Simulation summary

| compound | space group | method | remark | result |
|---|---|---|---|---|
| intermetallic UCr2 | Imma | HSEsol | - | theoretical band gap 0.00 eV |
| Br | Immm | PET-OMat-S (machine-learned potential) | doubtful: it includes the strain energy of another functional's geometry | energy relative to the Cmce structure 128.9 meV/atom |